Crystal; Functional; Remark; Intramolecular Ta–N bond length of the adsorbed species [angstrom]; Intramolecular N–H bond length of the adsorbed species [angstrom]
Ta(HI)(NH)I2 adsorbed on the N-terminated (10-11) surface of ε-TaN; rev-vdW-DF2; some starts fell apart, so it may be short-lived; 2.20; 1.04